r2SCAN+rVV10 run on N2 Ta3 (space group No. 194) finished: V/N = 12.2 Å3/atom
vdW-DF-cx run on Bi2 Te3 (space group No. 164) finished: E_form = -0.21 eV atom⁻¹; vs measured: Bi2 Te3 (R-3m): formation enthalpy -78.24 kJ/mol (298 K)
DFT-r2SCAN run on Ni2 O5 S1 (space group No. 12) finished: bulk modulus B_0 = 78 GPa
DFT-r2SCAN run on CuF2 (space group P42/mnm), (110) surface finished: surface formation energy = 0.25 J/m²
r2SCAN+rVV10 run on In2 Na1 Se2 (space group No. 166) finished: theoretical density = 5.46 g/cm^3, energy relative to competing phases = -15 meV/atom, atomization energy per atom = 3.19 eV atom⁻¹, density of states at the Fermi energy = 0.18 per eV per atom
DFT-HSE06 run on Cs2RbInBiAs (space group Ima2) finished: calculated bandgap energy = 0.95 eV
Meep, on r2SCAN with the gap of HSE06 run on orthorhombic inverse perovskite Ca3SiO (space group No. 62) finished: extinction ratio of the wire-grid polariser at a wavelength of 193 nm = 12.4 dB, wire-grid polarizer transmittance at 193 nm = 24 %
r2SCAN+rVV10 run on Be1 N2 Si1 (101) surface (space group No. 112) finished: surface formation energy = 3.72 J/m²